DFT results

r²SCAN+rVV10 run on MgHg4SeTe4 (space group Imm2), at 1 GPa finished: mean atomic volume = 32.3 A^3/atom
DFT-r2SCAN run on hexagonal Ga2NiZr6 (space group P-62m, No. 189), at 4 GPa finished: mean atomic volume = 19.3 A^3/atom